DFT results

## bond scission in Ir(CH₂CHCH₂)₃* to give Ir(CH₂CHCH₂)₂* and CH₂CHCH₂* on Ir(111) with a pre-existing NH adlayer of density 5.6 nm⁻², A = 1.61 nm²
optB88-vdW//rev-vdW-DF2 results
remark: the same calculation in rev-vdW-DF2 missed its lab check on clean surfaces' barriers; the layer has a lower arrangement that the search missed; the search may have missed a lower arrangement of the layer; no saddle, and the path may rise further
energy barrier of the proposed pathway from the adsorbed reactant: 0.89 eV

## the reaction SiH2Cl2* → SiHCl2* + H* on Si-terminated NbSi2(10-12) precovered with 5.2 I per nm², 1.53 nm² cell
r2SCAN+rVV10//rev-vdW-DF2 results
remark: the same calculation in rev-vdW-DF2 missed its lab check on clean surfaces' barriers; the surface itself rearranges; the layer rearranges into a higher form than its reference, and a lower one may exist; the barrier may be far too high, as the top wasn't joined to the reactant; no saddle, as the path falls straight to the products
energy barrier of the proposed pathway from the adsorbed reactant: 0.41 eV

## Al(CH₃)I* → Al(CH₃)* + I* on D0₂₃-ZrAl₃(110), Al-terminated
r2SCAN+rVV10//rev-vdW-DF2 results
remark: the same calculation in rev-vdW-DF2 missed its lab check; no saddle was found on the path; the top lies below the separated reactants or products
energy barrier of the proposed pathway from the adsorbed reactant: -0.07 eV

## reaction Al(CH3CH(CH2)CH3)2I* → Al(CH3CH(CH2)CH3)I* + CH3CH(CH2)CH3* on Al/Cu-terminated η2-CuAl(001) (axes b < c < a)
rev-vdW-DF2 results
remark: this method missed its lab check; no saddle was found on the path
energy barrier of the proposed pathway from the adsorbed reactant: 0.05 eV
E_max of the proposed path vs. gas-phase reactant: -1.92 eV

## Ni(CO)₄* → Ni(CO)₃* + CO* step on a mixed Al/Ni-terminated NiAl(110) slab carrying 2.1 co-adsorbed CH₃CH(CH₂)CH₃ per nm², A = 0.94 nm²
rev-vdW-DF2 results
remark: this method missed its lab check on clean surfaces' barriers; an adsorbed state may be short-lived; no saddle, as the path falls straight to the products; the top lies below the separated reactants or products
energy barrier of the proposed pathway from the adsorbed reactant: -0.04 eV

## the reaction Co(acac)3* → Co(acac)2* + acac* on Co(0001), acac: acetylacetonate
RPBE//rev-vdW-DF2 results
remark: close to its periodic image, so may depend on the cell's size; it probably has a faster way to split; no saddle, and the path may rise further; the reactant is unbound in this method, so this means little
energy barrier of the proposed pathway from the adsorbed reactant: 0.15 eV

## SiH₂I₂* → SiH₂I* + I* step on CoSi₂(111) with Si termination and 4.0 Cp per nm² preadsorbed, A = 1.49 nm²
optB88-vdW//rev-vdW-DF2 results
remark: the same calculation in rev-vdW-DF2 missed its lab check on clean surfaces' barriers; the layer has a lower arrangement that the search missed; a lower path may have been missed; no saddle, and the path may rise further
energy barrier of the proposed pathway from the adsorbed reactant: 1.42 eV
E_max of the proposed path vs. gas-phase reactant: 0.70 eV

## bond cleavage in adsorbed MoO₂Br yielding MoO₂* + Br* on the Mo/Si termination of tetragonal MoSi₂(110)
optB88-vdW//rev-vdW-DF2 results
remark: the same calculation in rev-vdW-DF2 missed its lab check; no saddle, and the path may rise further
energy barrier of the proposed pathway from the adsorbed reactant: 0.13 eV